First-principles data

Within optPBE-vdW, a substitutional arsenic impurity at the phosphorus site (AsP) (6-fold site) in lanthanum cobalt phosphide (LaCo5P3) (Cmcm, #63) (substitution level 1/12) is found to have an energy of substitution of 0.80 eV.
Within MACE-MPA-0 (machine-learned potential), S substituting for N (next to 1 Al and 3 Ga) in InGa5Al2N8 (P-4m2) (1 in 16) is found to have an energy of substitution of 0.95 eV.
Within TM, a substitutional iridium impurity at the platinum site (IrPt) in PtPd6Au intermetallic (P4/mmm, #123) (substitution level 1/4) (remark: doubtful: it includes the strain energy of another functional's geometry) is found to have an energy of substitution of 0.53 eV.
Within MACE-MPA-0 (machine-learned potential), a substitutional nickel impurity at the cobalt site (NiCo) in lanthanum cobalt telluride (La5Co2Te) (Fmmm, #69) (substitution level 1/8) is found to have an energy of substitution of -0.41 eV.
Within hybrid DFT (HSE06), a K-for-Ti substitution in dititanium carbide (I4$_1$/amd, #141) (1/16 substitution) (remark: doubtful: it includes the strain energy of another functional's geometry) is found to have an energy of substitution of 6.59 eV.
A substitutional copper impurity at the palladium site (CuPd) in magnesium rhodium palladium boride (MgRh2PdB) (P2/m, #10) (substitution level 1/6) was studied in DFT (PBEsol), where its energy of substitution equals 0.35 eV.
A substitutional tin impurity at the copper site (SnCu) in infinite-layer CaCuO2 (substitution level 1/8) was studied in hybrid DFT (HSE06) (remark: doubtful: it includes the strain energy of another functional's geometry), where its energy of substitution equals -0.62 eV.
A substitutional nickel impurity at the zinc site (NiZn) (4-fold site) in CaZn3Al intermetallic (I4mm, #107) (substitution level 1/15) was studied in hybrid DFT (HSE06), where its energy of substitution equals -0.07 eV.